Simulation summary

B1 ScS | r2SCAN+rVV10 | weighted surface energy of the Wulff shape 0.776 J m⁻² | surface area fraction of the dominant form on the equilibrium crystal shape 100 % | equilibrium crystal shape (ECS) flatness 1 | elongation of the equilibrium crystal habit 1 | formation energy ΔE_f for a 5 nm crystallite -2.024 eV per atom
Nb2BeGe (No. 38) | r2SCAN meta-GGA | weighted surface energy of the Wulff shape 2.42 J m⁻² | surface area fraction of the dominant form on the equilibrium crystal shape 52.5 % | equilibrium crystal shape (ECS) flatness 1.01 | elongation of the equilibrium crystal habit 1.08 | particle sphericity from the Wulff construction 0.93 | formation energy ΔE_f for a 5 nm crystallite -0.199 eV per atom
Ti3ZnO (No. 221) | r2SCAN meta-GGA | weighted surface energy of the Wulff shape 1.696 J m⁻² | equilibrium crystal shape (ECS) flatness 1 | elongation of the equilibrium crystal habit 1 | formation energy ΔE_f for a 5 nm crystallite -1.050 eV per atom
La3YO6 (Ia-3) | r2SCAN meta-GGA | weighted surface energy of the Wulff shape 0.78 J m⁻² | equilibrium crystal shape (ECS) flatness 1 | elongation of the equilibrium crystal habit 1 | particle sphericity from the Wulff construction 0.85 | formation energy ΔE_f for a 5 nm crystallite -3.585 eV per atom
Y2ZrN (No. 71), face: (0 1 0) | r2SCAN meta-GGA | weighted surface energy of the Wulff shape 1.29 J m⁻² | surface area fraction of the dominant form on the equilibrium crystal shape 26 % | equilibrium crystal shape (ECS) flatness 1.359 | elongation of the equilibrium crystal habit 1 | particle sphericity from the Wulff construction 0.92 | formation energy ΔE_f for a 5 nm crystallite -0.684 eV per atom
PbZrO4 (No. 13) | r2SCAN meta-GGA | weighted surface energy of the Wulff shape 1.134 J m⁻² | surface area fraction of the dominant form on the equilibrium crystal shape 24 % | equilibrium crystal shape (ECS) flatness 1.09 | elongation of the equilibrium crystal habit 1.18 | particle sphericity from the Wulff construction 0.93 | formation energy ΔE_f for a 5 nm crystallite -2.198 eV per atom
Fe3Co4 (No. 139) | r2SCAN meta-GGA | weighted surface energy of the Wulff shape 2.645 J m⁻² | surface area fraction of the dominant form on the equilibrium crystal shape 36 % | equilibrium crystal shape (ECS) flatness 1 | particle sphericity from the Wulff construction 0.96 | formation energy ΔE_f for a 5 nm crystallite 0.157 eV per atom
Na2MnO3 (No. 12), face: (0 0 1) | r2SCAN+rVV10 | weighted surface energy of the Wulff shape 0.901 J m⁻² | surface area fraction of the dominant form on the equilibrium crystal shape 64 % | equilibrium crystal shape (ECS) flatness 1.01 | elongation of the equilibrium crystal habit 1.07 | particle sphericity from the Wulff construction 0.82 | formation energy ΔE_f for a 5 nm crystallite -1.958 eV per atom
ScHf3Si4 (Pmm2) | r2SCAN meta-GGA | weighted surface energy of the Wulff shape 1.67 J m⁻² | surface area fraction of the dominant form on the equilibrium crystal shape 59.6 % | equilibrium crystal shape (ECS) flatness 1.06 | elongation of the equilibrium crystal habit 1.14 | particle sphericity from the Wulff construction 0.90 | formation energy ΔE_f for a 5 nm crystallite -0.612 eV per atom
ZrVSi (No. 139) | r2SCAN meta-GGA | weighted surface energy of the Wulff shape 2.16 J m⁻² | equilibrium crystal shape (ECS) flatness 1.123 | elongation of the equilibrium crystal habit 1 | particle sphericity from the Wulff construction 0.93 | formation energy ΔE_f for a 5 nm crystallite -0.509 eV per atom
Zr2V3Si4 (No. 62) | r2SCAN meta-GGA | weighted surface energy of the Wulff shape 2.27 J m⁻² | surface area fraction of the dominant form on the equilibrium crystal shape 19 % | equilibrium crystal shape (ECS) flatness 1.037 | elongation of the equilibrium crystal habit 1.01 | particle sphericity from the Wulff construction 0.96 | formation energy ΔE_f for a 5 nm crystallite -0.561 eV per atom
TiW7 (No. 229) | DFT (PBEsol) | weighted surface energy of the Wulff shape 3.58 J m⁻² | equilibrium crystal shape (ECS) flatness 1 | elongation of the equilibrium crystal habit 1 | particle sphericity from the Wulff construction 0.96 | formation energy ΔE_f for a 5 nm crystallite 0.363 eV per atom
VNiB (Pnma) | r2SCAN meta-GGA | weighted surface energy of the Wulff shape 3.257 J m⁻² | surface area fraction of the dominant form on the equilibrium crystal shape 34 % | equilibrium crystal shape (ECS) flatness 1 | elongation of the equilibrium crystal habit 1.04 | particle sphericity from the Wulff construction 0.95 | formation energy ΔE_f for a 5 nm crystallite -0.340 eV per atom
NaRe2O6 (P4/mmm) | r2SCAN meta-GGA | weighted surface energy of the Wulff shape 1.097 J m⁻² | surface area fraction of the dominant form on the equilibrium crystal shape 54 % | equilibrium crystal shape (ECS) flatness 1 | elongation of the equilibrium crystal habit 1.08 | particle sphericity from the Wulff construction 0.93 | formation energy ΔE_f for a 5 nm crystallite -1.736 eV per atom
FeCo6 (No. 148) | r2SCAN meta-GGA | weighted surface energy of the Wulff shape 2.50 J m⁻² | equilibrium crystal shape (ECS) flatness 1.002 | elongation of the equilibrium crystal habit 1 | particle sphericity from the Wulff construction 0.95 | formation energy ΔE_f for a 5 nm crystallite 0.212 eV per atom
Fe5Ni7 (No. 123) | r2SCAN meta-GGA | weighted surface energy of the Wulff shape 2.45 J m⁻² | equilibrium crystal shape (ECS) flatness 1.01 | elongation of the equilibrium crystal habit 1 | particle sphericity from the Wulff construction 0.95 | formation energy ΔE_f for a 5 nm crystallite 0.104 eV per atom